[LDA] Ni₁₁Ge₂Te₄ (space group P4mm), at 2 GPa: density of states within about 0.4 eV of the Fermi level = 0.704 states/eV per atom
[TPSS] titanium cobalt germanide (TiCo₆Ge₆) (space group P6/mmm), -2% biaxial strain in the (11-20) plane: density of states within about 0.4 eV of the Fermi level = 0.686 states/eV per atom
[PBEsol] ThB12 (space group Fm-3m), +1.2% biaxial strain in the (111) plane: density of states within about 0.4 eV of the Fermi level = 0.131 states/eV per atom, energy relative to the unstrained cell = 4.441 meV/atom, mean in-plane stress, positive in tension = 7.088 GPa
[PBEsol] IrCo2Cu2Al10 (space group P4mm), +3% biaxial strain in the (001) plane: density of states within about 0.4 eV of the Fermi level = 0.444 states/eV per atom, energy relative to the unstrained cell = 16.92 meV/atom
[PBEsol] W₂GeSi₃ (space group I4₁md), +2% uniaxial strain along [001], other dimensions held: density of states within about 0.4 eV of the Fermi level = 0.178 states/eV per atom
[rSCAN] titanium vanadium oxide (Ti₃VO₈) (space group P4̄m2) (remark: doubtful): density of states within about 0.4 eV of the Fermi level = 0.228 states/eV per atom, spin polarisation near the Fermi level = 98.65 %
[PBEsol] Cu2CdSnO4 (space group P312), +3% biaxial strain in the (10-10) plane, other dimensions held: density of states within about 0.4 eV of the Fermi level = 0.211 states/eV per atom, mean in-plane stress, positive in tension = 8.551 GPa
[PBEsol] WCo2Al (space group Fm-3m), spins alternating (110) planes: density of states within about 0.4 eV of the Fermi level = 0.866 states/eV per atom, largest spin moment on one atom = 0.780 μB, energy relative to the ferromagnetic start = 4.98 meV per Co atom